DFT results

Task: estimate the GGA-PBE result for InGaAl2O6 (space group Cm, No. 8).
Answer: computed energy gap 3.0 eV

Q: What does PW91 give for PbFeO2 (space group P4/mmm, No. 123)?
A: The computed energy gap is 0.0 eV.